{"compound": "low-density amorphous InGaZnO4 (5.24 g/cm³)", "system": "Ga atom (bonded to 4 O; 3.71 Å from the defect) at an O vacancy holding one H (charge +1; as H on metal; the missing O was bonded to 2 Ga and 2 Zn; nearest metals Ga at 1.8 Å, Ga at 1.9 Å, Zn at 2.6 Å, Zn at 3.3 Å and Zn at 3.6 Å)", "method": "LAK on r2SCAN geometries", "remark": "such values missed their lab check; a learned potential made the glass", "quadrupole coupling C_Q of ⁷¹Ga [MHz]": -11.7}